First-principles data

With transition-state theory on r2SCAN+rVV10, we obtain for the reaction SiH3CH3(g) → SiH3* + CH3* (dissociative adsorption; the two halves go to the two atoms of one dimer) at whichever two nearby dimer atoms give the lowest path (bare Si and bare Si) on clean Si(001)-(2×1) surface (2.36 nm² cell) (remark: this method missed its lab check on barriers) a log10 of the gas-surface reaction rate in s⁻¹ per free site at a reactant gas pressure of 1 Torr and 400 °C of -4.0, a log10 of the gas-surface reaction rate in s⁻¹ per free site at a reactant gas pressure of 1 Torr and 600 °C of -2.7, a log10 of the gas-surface reaction rate in s⁻¹ per free site at a reactant gas pressure of 1 Torr and 800 °C of -1.8, a log10 of the gas-surface reaction rate in s⁻¹ per free site at a reactant gas pressure of 1 Torr and 1000 °C of -1.2, a lg(k/s⁻¹), adsorbed state → TS, at 400 °C of 2.6 and a lg(k/s⁻¹), adsorbed state → TS, at 600 °C of 4.7.